When the (11-20) face of WC-type NbN (7.3 Å film) is calculated with r²SCAN+rVV10 (remark: doubtful: it includes the strain energy of another functional's geometry), the surface energy γ is 3.53 J m⁻².

We ran MS2 on the (001) surface of rock-salt SnSe [Fm-3m] (11.9 Å film) and found that its surface energy γ is 0.17 J m⁻².

When the (10-10) face of Ta₂NbP₃ [#189] (14.8 Å film) is calculated with r2SCAN meta-GGA, the surface energy γ is 2.65 J m⁻².

We ran CHGNet 0.3.0 (machine-learned potential) on the (111) face of cuprite Cu₂O (9.9 Å film) and found that its surface energy γ is 0.50 J m⁻².

We ran GGA-PBEsol on the (110) face of MoGeSi [#107] (6.9 Å film) and found that its surface energy γ is 2.16 J m⁻².

When the (110) face of MnCo₂Ge [#225] (4.0 Å film) is calculated with GGA-PBEsol, the surface energy γ is 2.20 J m⁻².

We ran PBE+U on the (100) face of rutile VO₂ (9.1 Å film) (remark: doubtful: it includes the strain energy of another functional's geometry) and found that its surface energy γ is 0.67 J m⁻².

When the (110) face of rock-salt LiCl (3.6 Å film) is calculated with SevenNet-0 (machine-learned potential), the surface energy γ is 0.23 J m⁻².

We ran GGA-PBE on the (100) face of HfNbO₄ [#59] (7.1 Å film) and found that its surface energy γ is 0.68 J m⁻².

We ran DFT-LDA on the (110) surface of tetragonal CrB [I41/amd] (5.1 Å film) (remark: doubtful: it includes the strain energy of another functional's geometry) and found that its surface energy γ is 3.61 J m⁻².

When the (11-20) surface of hexagonal La2O2S [P-3m1] (8.0 Å film) is calculated with PBEsol+D3 (remark: doubtful: it includes the strain energy of another functional's geometry), the surface energy γ is 1.26 J m⁻².

We ran SevenNet-l3i5 (machine-learned potential) on the (11-20) face of NiCuAl₃ [#156] (4.1 Å film) and found that its surface energy γ is 1.36 J m⁻².

When the (100) face of pyrite PdSe₂ (6.3 Å film) is calculated with SevenNet-0 (machine-learned potential), the surface energy γ is -0.02 J m⁻².

When the (001) face of BaS₂ [#63] (6.0 Å film) is calculated with GGA-PBEsol, the surface energy γ is 0.34 J m⁻².

We ran PBE+D3 on the (010) face of BaSnS₂ [#14] (18.0 Å film) and found that its surface energy γ is 0.38 J m⁻².

We ran GGA-PBEsol on the (100) face of SnSiO₄ [#31] (8.9 Å film) and found that its surface energy γ is 1.38 J m⁻².